Calculations on Hf on Al's site next to Hf on Al's site in α-Al2O3 (space group R-3c) (in its lowest form at each charge) with HSE06 hybrid DFT (remark: the supercell may bias an open shell's anisotropy; not checked against measurements) yield a ΔE^f (q = +1, E_F = E_v, hydrostatic, ΔV/V_0 = -1.5%) of 520 meV, a ΔE^f (q = +1, E_F = E_v, hydrostatic, ΔV/V_0 = +1.5%) of -501 meV, a ΔE_form (-2% biaxial strain, (001) plane, q = +1, E_F at VBM) of 1373 meV, a ΔE_form (+2% biaxial strain, (001) plane, q = +1, E_F at VBM) of -1079 meV, a ΔE_form (-1% strain, uniaxial stress ∥ [100], q = +1, E_F at VBM, most stable orientation) of 235 meV and a ΔE_form (+1% strain, uniaxial stress ∥ [100], q = +1, E_F at VBM, most stable orientation) of -194 meV.
With HSE06 hybrid DFT, we obtain for the C_O-Mg_Si associate in α-quartz SiO2 (lowest-energy configuration for each charge state) (remark: the spin is unsure; the supercell may bias an open shell's anisotropy; not checked against measurements) a formation energy change ΔE_form of the defect in charge state 0 for a -1.5% hydrostatic change in cell volume of -30 meV, a formation energy change ΔE_form of the defect in charge state 0 for a +1.5% hydrostatic change in cell volume of 40 meV, a change in defect formation energy at -2% biaxial strain in the (001) plane for charge state 0 of -172 meV, a change in defect formation energy at -1% strain under uniaxial stress along [100] for charge state 0, most favorable orientation of -145 meV and a change in defect formation energy at +1% strain under uniaxial stress along [100] for charge state 0, most favorable orientation of -75 meV.
With HSE06 hybrid DFT, we obtain for the Ge_Ga-N_O associate in beta-Ga2O3 (space group C2/m, no. 12) (lowest-energy configuration for each charge state) (remark: the supercell may bias an open shell's anisotropy; not checked against measurements) a ΔE^f (q = +1, E_F = E_v, hydrostatic, ΔV/V_0 = -1.5%) of 16 meV, a ΔE^f (q = +1, E_F = E_v, hydrostatic, ΔV/V_0 = +1.5%) of -17 meV, a ΔE_form (-2% biaxial strain, (001) plane, q = +1, E_F at VBM) of 101 meV, a ΔE_form (+2% biaxial strain, (001) plane, q = +1, E_F at VBM) of -16 meV, a formation energy relative to the unstrained crystal at -1% strain under [100] uniaxial stress, charge +1, Fermi energy at the valence band edge of 15 meV and a formation energy relative to the unstrained crystal at +1% strain under [100] uniaxial stress, charge +1, Fermi energy at the valence band edge of -15 meV.
Calculations on a vacancy of Ga next to a vacancy of Sb in zinc-blende GaSb (space group F-43m) (in its lowest form at each charge) with HSE06 hybrid DFT (remark: not checked against measurements) yield a formation energy change ΔE_form of the defect in charge state 0 for a -1.5% hydrostatic change in cell volume of -7 meV, a formation energy change ΔE_form of the defect in charge state 0 for a +1.5% hydrostatic change in cell volume of -11 meV, a ΔE_f at -2% biaxial strain in the (001) plane, lowest-energy defect orientation, q = 0 of -72 meV, a ΔE_f at +2% biaxial strain in the (001) plane, lowest-energy defect orientation, q = 0 of -71 meV, a change in defect formation energy at -1% strain under uniaxial stress along [110] for charge state 0, most favorable orientation of -20 meV and a change in defect formation energy at +1% strain under uniaxial stress along [110] for charge state 0, most favorable orientation of -22 meV.